DFT results

Task: estimate the r²SCAN+rVV10 shifted to the HSE06 gap result for Cs2CuMoS4 (Fddd).
Answer: calculated absorption edge offset above Eg 0.17 eV, lowest photon energy with direct absorption coefficient α_dir ≥ 10 μm⁻¹ 2.16 eV, α_direct at λ = 589 nm 9.0 per μm and limiting efficiency of a 0.5-micrometre-thick solar cell based on the direct absorption spectrum 21.9 %

Q: What does r2SCAN give for triclinic Ba6Nb2O11 (No. 1)?
A: The mean Bader atomic volume of barium is 24.0 Å3, the mean Bader atomic volume of niobium is 9.7 Å3 and the mean Bader atomic volume of oxygen is 15.7 Å3.

Q: What does r²SCAN+rVV10 give for tetragonal CuMgIn2Te4 (No. 121)?
A: The interband part of Im ε(ω) at a photon energy of 0.5 eV is 0.66, the interband part of Im ε(ω) at a photon energy of 0.75 eV is 0.20, the interband part of Im ε(ω) at a photon energy of 1 eV is 1.0, the interband part of Im ε(ω) at a photon energy of 1.25 eV is 2.1, the interband part of Im ε(ω) at a photon energy of 1.5 eV is 0.54 and the interband part of Im ε(ω) at a photon energy of 2 eV is 4.3.

Q: What does r²SCAN+rVV10 give for monoclinic Tl2Zr2SnSe6 (No. 12)?
A: The energy above the convex hull is 7 meV/atom, the atomisation energy per atom is 4.39 eV atom⁻¹, the volumetric mass density is 6.23 g cm⁻³ and the SOC-corrected formation energy is -1.053 eV atom⁻¹.